Simulation summary

1. trigonal TaNbInC (P$\bar{3}$m1): DFT-HSE06 frequency of the lowest Γ-point optical mode (negative values denote imaginary frequencies) 63.74 1/cm
2. orthorhombic Ag$_{2}$CdSnSSe$_{3}$ (Amm2): MACE-MPA-0 (machine-learned potential) heat of formation -0.31 eV/atom
3. cubic Ba$_{2}$UMnS$_{6}$ (Fm$\bar{3}$m), +1% uniaxial strain along [110]: HISS calculated band gap E$_{g}$ 1.18 eV
4. orthorhombic Ba$_{2}$Sc$_{2}$O$_{5}$ (Pbam), at 6 GPa: DFT-PBEsol calculated band gap E$_{g}$ 2.85 eV
5. orthorhombic Ba$_{3}$Cu$_{2}$O$_{5}$ (Immm): CHGNet 0.3.0 (machine-learned potential) incompressibility 87 GPa
6. monoclinic W$_{6}$Si$_{3}$C$_{2}$N (P2), -0.5% biaxial strain in the (001) plane: SCAN DOS near E$_{F}$ (about ±0.4 eV) 0.438 states/eV per atom
7. monoclinic Ag$_{8}$Cu (C2/m), +1.5% biaxial strain in the (100) plane: SG4 DOS near E$_{F}$ (about ±0.2 eV) 0.257 states/eV per atom
8. orthorhombic Mo$_{3}$Pt$_{5}$ (Cmmm): DFT-r2SCAN DOS near E$_{F}$ (about ±0.2 eV) 1.026 states/eV per atom, relative total energy (P4/mmm phase taken as zero) 115.8 meV/atom
9. Cd2SnCuSe4 (Imm2): rev-vdW-DF2 heat of formation -0.15 eV/atom
10. MnO6Sr2W (P2_1/c), biaxially strained by +2.4% in the (100) plane: DFT-PBEsol (remark: not the ground state; doubtful: the gap is so narrow that the bands may be inverted) effective mass of electrons 0.75 m_0
11. TiAl2 (I41/amd), -1.5% biaxial strain in the (001) plane: PBEsol+DMFT largest long-lived d-shell local moment in the paramagnetic state 0.082 Bohr magnetons, maximum short-time (τ = 0) d-shell moment 1.652 Bohr magnetons, quasiparticle mass renormalization 1.141
12. trigonal Hf$_{3}$ZrSe$_{3}$Te$_{5}$ (P3m1), at 1 GPa: optPBE-vdW average volume per atom 28.7 Å^3/atom